DFT results

amorphous InGaZnO4 quenched at 3 K/ps, Zn atom (bonded to 4 O; 3.28 Å from the defect) at an O vacancy holding two H (charge +2; as one H on metal and a hydroxyl; the missing O was bonded to 2 In and 1 Zn; nearest metals In at 2.1 Å, Zn at 2.1 Å, In at 2.2 Å, Ga at 2.9 Å and Zn at 3.4 Å)
functional: HSE06 on r²SCAN geometries
remark: such values missed their lab check; a learned potential made the glass; the sign means little, as η is near 1
⁶⁷Zn NQCC (C_Q): -21.7 MHz

amorphous In-Ga-Zn-O (In:Ga:Zn = 5:1:3), Zn atom (bonded to 4 O; 3.27 Å from the defect) at interstitial H (charge -1; as H on metal; nearest metals Zn at 1.6 Å, Zn at 1.7 Å, Zn at 2.9 Å, In at 2.9 Å and Ga at 3.0 Å)
functional: r2SCAN
remark: such values missed their lab check; a learned potential made the glass; usually not the lowest form at this charge
⁶⁷Zn NQCC (C_Q): 27.4 MHz
EFG asymmetry parameter η: 0.48

a-In-Zn-O (cation ratio In:Zn = 1:3), Zn atom (bonded to 5 O; to 4 O without the defect; 3.52 Å from the defect) at an O vacancy (charge 0; the missing O was bonded to 1 In and 3 Zn; nearest metals Zn at 1.7 Å, In at 1.9 Å, Zn at 2.1 Å, Zn at 2.4 Å and Zn at 3.2 Å)
functional: HSE06 on r²SCAN geometries
remark: such values missed their lab check; a learned potential made the glass; it may ionize in a larger cell
⁶⁷Zn NQCC (C_Q): 22.8 MHz

amorphous Ga-Zn oxide (Ga:Zn = 1:1), Zn atom (bonded to 4 O at 1.91 to 2.00 Å), defect-free, quenched sample 1
functional: LAK on r²SCAN geometries
remark: such values missed their lab check; a learned potential made the glass
⁶⁷Zn NQCC (C_Q): 6.5 MHz

amorphous In-Ga-Zn-O (In:Ga:Zn = 1:1:2), Zn atom (with a share of the trapped electrons; neighbours O at 1.93, 2.05 and 2.25 Å; nearest metal Ga at 2.41 Å; 4.02 Å from the defect) at interstitial H (charge -1; as a hydroxyl; nearest metals Zn at 2.3 Å, Zn at 2.3 Å, Ga at 2.5 Å, Ga at 2.8 Å and In at 3.0 Å)
functional: LAK on r²SCAN geometries
remark: such values missed their lab check; a learned potential made the glass; metals trap two of the electrons, and in HSE06 such forms are almost never as stable as charge +1
⁶⁷Zn NQCC (C_Q): 30.5 MHz
EFG asymmetry parameter η: 0.82

amorphous In-Ga-Zn-O (In:Ga:Zn = 2:1:3), Zn atom (neighbours O at 1.92, 2.01 and 2.13 Å; H at 1.59 Å; nearest metal Zn at 2.86 Å; 1.59 Å from the defect) at interstitial H (charge -1; as H on metal; nearest metals Zn at 1.6 Å, Zn at 1.7 Å, In at 2.9 Å, In at 3.1 Å and Zn at 3.3 Å)
functional: LAK on r²SCAN geometries
remark: such values missed their lab check; a learned potential made the glass; usually not the lowest form at this charge
⁶⁷Zn NQCC (C_Q): 25.8 MHz
EFG asymmetry parameter η: 0.77

amorphous In-Ga-Zn oxide (In:Ga:Zn = 2:1:2), Zn atom (bonded to 4 O; 3.64 Å from the defect) at interstitial H (charge +1; as a hydroxyl; nearest metals Ga at 2.4 Å, In at 2.4 Å, In at 2.7 Å, Zn at 2.8 Å and Zn at 3.0 Å)
functional: HSE06 on r²SCAN geometries
remark: such values missed their lab check; a learned potential made the glass
⁶⁷Zn NQCC (C_Q): -19.5 MHz

amorphous In-Zn oxide (In:Zn = 1:1), Zn atom (bonded to 5 O at 2.04 to 2.15 Å), defect-free, quenched sample 3
functional: LAK on r²SCAN geometries
remark: such values missed their lab check; a learned potential made the glass
⁶⁷Zn NQCC (C_Q): 15.4 MHz

amorphous In-Ga-Zn-O (In:Ga:Zn = 1:2:1), Zn atom (bonded to 5 O at 1.86 to 2.31 Å), quenched sample no. 1, free of defects
functional: r2SCAN
remark: such values missed their lab check; a learned potential made the glass
⁶⁷Zn NQCC (C_Q): -27.2 MHz
EFG asymmetry parameter η: 0.44

amorphous In-Ga-Zn-O (In:Ga:Zn = 1:3:6), Zn atom (bonded to 3 O and 1 H; to 4 O without the defect; 1.65 Å from the defect) at an O vacancy holding one H (charge -1; as H on metal; the missing O was bonded to 1 Ga and 2 Zn; nearest metals Ga at 1.5 Å, Zn at 1.7 Å, Zn at 1.8 Å, Zn at 2.7 Å and Ga at 3.3 Å)
functional: r2SCAN
remark: such values missed their lab check; a learned potential made the glass; metals trap two of the electrons, and in HSE06 such forms are almost never as stable as charge +1
⁶⁷Zn NQCC (C_Q): 18.4 MHz
EFG asymmetry parameter η: 0.62

amorphous In-Ga-Zn-O (In:Ga:Zn = 1:1:4), Zn atom (bonded to 4 O; 2.94 Å from the defect) at an O vacancy holding one H (charge -1; as H on metal; the missing O was bonded to 4 Zn; nearest metals Zn at 1.5 Å, Zn at 1.7 Å, In at 2.1 Å, Zn at 2.7 Å and Zn at 3.3 Å)
functional: HSE06 on r²SCAN geometries
remark: such values missed their lab check; a learned potential made the glass; it may ionize in a larger cell; metals trap two of the electrons, and in HSE06 such forms are almost never as stable as charge +1
⁶⁷Zn NQCC (C_Q): -15.1 MHz

amorphous In-Ga-Zn-O (In:Ga:Zn = 2:1:1), Zn atom (bonded to 4 O; 3.50 Å from the defect) at interstitial H (charge +1; as a hydroxyl; nearest metals In at 2.6 Å, In at 2.8 Å, Ga at 2.8 Å, In at 2.9 Å and Ga at 3.1 Å)
functional: r2SCAN
remark: such values missed their lab check; a learned potential made the glass; the sign means little, as η is near 1
⁶⁷Zn NQCC (C_Q): -20.2 MHz
EFG asymmetry parameter η: 0.95